crystal  system  theory  remark  fraction of the conduction band edge state on bromine [%]  energy of the minority-spin conduction band edge relative to the majority-spin edge [eV]
2H-MoTe2 (P63/mmc) with Br on 1% of the Te sites (2.6×10²⁰ cm⁻³)  bulk layered crystal, periodic array of neutral dopants, at the undoped r2SCAN+rVV10 lattice, site symmetry m, no spin-orbit coupling  r2SCAN on r2SCAN+rVV10 geometries  not checked against measurements; another form is close in energy, and other methods may prefer it  0.3  -0.002